Crystal, Symmetry, System, Theory, Remark, DOS within ~0.2 eV of EF [states/eV per atom]
ThRh2B2C, "I4/mmm, no. 139", -, MS-B86bl, -, 0.188
CsCuF3, "P4/mbm, no. 127", -, DFT (r2SCAN), doubtful, 0.221
(110) B2 RhGa surface, -, 10.6 Å film, WC, -, 0.373
YbAu2, I4/mmm, "(110) surface, 5.2 Å film", r²SCAN+D4, doubtful, 0.238